DFT results

Calculations on Sc3Si2N3O4 (I-4m2, no. 119) (at 10 GPa) with MACE-MPA-0 (machine-learned potential) yield an average volume per atom of 9.4 Å3/atom.
With DFT (PBE), we obtain for Ta3V8W (R3m, no. 160) an average volume per atom of 14.9 Å3/atom.